Calculated properties

## NaPb2O6I in P21/c, S substituting for O (site 3 of 3), 1 in 24
DFT-HSE06 results
unit-cell parameter a: 6.012 Å
lattice constant b: 5.933 Å
lattice constant c: 10.28 Å
average distance from the dopant site to its nearest neighbor: 2.352 Å
lattice volume change on a per-atom basis: 3.112 %

## HfTaGe in I4/mmm, No. 139, Zr<sub>Hf</sub> defect, dopant: Zr, 10%
DFT-r2SCAN results
unit-cell parameter a: 3.855 Å
lattice constant c: 14.74 Å
average of the 5 shortest interatomic distances from the doping site: 2.796 Å
lattice volume change on a per-atom basis: 0.221 %

## Ca<sub>2</sub>LaIr in Pnma, No. 62
DFT-r2SCAN results
unit-cell parameter a: 7.614 Å
lattice constant b: 9.729 Å
lattice constant c: 6.643 Å
density: 5.551 g/cm3
average nearest-neighbour interatomic distance: 2.846 Å
shortest nearest-neighbor distance: 2.667 Å

## Heusler TiCu<sub>2</sub>Al, In<sub>Al</sub> defect, 1 of 8 replaced
DFT-r2SCAN results
unit-cell parameter a: 6.012 Å
average of the 8 shortest interatomic distances from the doping site: 2.684 Å
lattice volume change on a per-atom basis: 1.434 %

## Al<sub>8</sub>P<sub>6</sub>AsSb in Amm2, No. 38
DFT-r2SCAN results
unit-cell parameter a: 7.908 Å
lattice constant b: 7.908 Å
lattice constant c: 11.17 Å

## Sr<sub>2</sub>MgAg in P4/mmm, No. 123
DFT-r2SCAN results
unit-cell parameter a: 3.939 Å
lattice constant c: 8.535 Å
density: 3.855 g/cm3
average nearest-neighbour interatomic distance: 3.450 Å
shortest nearest-neighbor distance: 3.387 Å

## Ga<sub>8</sub>P<sub>3</sub>As<sub>4</sub>Sb in Pm, No. 6
DFT-r2SCAN results
unit-cell parameter a: 6.914 Å
lattice constant b: 3.993 Å
lattice constant c: 13.23 Å

## Ba<sub>3</sub>NiO<sub>4</sub> in R-3c, No. 167, Mn<sub>Ni</sub> defect, 1 of 4 replaced
DFT-r2SCAN results
unit-cell parameter a: 7.866 Å
lattice constant c: 16.63 Å
average of the 3 shortest interatomic distances from the doping site: 1.911 Å
lattice volume change on a per-atom basis: 0.742 %

## TiMo3S2Se6 in P3m1
r²SCAN+rVV10 results
unit-cell parameter a: 3.310 Å
lattice constant c: 25.68 Å

## RuNi<sub>2</sub>Cu in Cm, No. 8, Ag<sub>Cu</sub> defect, 1 of 9 replaced
DFT-r2SCAN results
unit-cell parameter a: 4.453 Å
lattice constant b: 2.570 Å
lattice constant c: 8.455 Å
average of the 12 shortest interatomic distances from the doping site: 2.636 Å
lattice volume change on a per-atom basis: 1.271 %

## cubic tungstia, Re<sub>W</sub> defect, dopant: Re, 25%
DFT-r2SCAN results
unit-cell parameter a: 3.784 Å
average of the 6 shortest interatomic distances from the doping site: 1.867 Å
lattice volume change on a per-atom basis: -0.959 %

## Bi<sub>3</sub>Te<sub>2</sub>S in P-3m1, No. 164, Sn<sub>Bi</sub> defect (next to 6 Te), 1 of 18 replaced
r²SCAN+D3(BJ) results
unit-cell parameter a: 4.302 Å
lattice constant c: 23.89 Å
average of the 6 shortest interatomic distances from the doping site: 3.122 Å
lattice volume change on a per-atom basis: -0.573 %

## SnGe4Te5 in Cm
DFT-PBEsol results
unit-cell parameter a: 7.444 Å
lattice constant b: 4.216 Å
lattice constant c: 17.45 Å

## CuAu-ordered copper indium disulfide in P-4m2, No. 115, Hg<sub>In</sub> defect, 1 of 8 replaced
DFT-r2SCAN results
unit-cell parameter a: 3.929 Å
lattice constant c: 5.503 Å
average of the 4 shortest interatomic distances from the doping site: 2.548 Å
lattice volume change on a per-atom basis: 0.100 %

## 6R-tantalum(IV) selenide, Ti<sub>Ta</sub> defect (site 1 of 2), 1 of 8 replaced
rVV10 results
unit-cell parameter a: 3.521 Å
lattice constant c: 38.06 Å
average of the 6 shortest interatomic distances from the doping site: 2.594 Å
lattice volume change on a per-atom basis: 0.054 %

## Cd<sub>4</sub>HgS<sub>3</sub>Te<sub>2</sub> in Cm, No. 8, As<sub>Te</sub> defect (next to 2 Cd and 2 Hg), 1 of 6 replaced
DFT-r2SCAN results
unit-cell parameter a: 14.42 Å
lattice constant b: 4.242 Å
lattice constant c: 10.65 Å
average of the 4 shortest interatomic distances from the doping site: 2.592 Å
lattice volume change on a per-atom basis: -1.643 %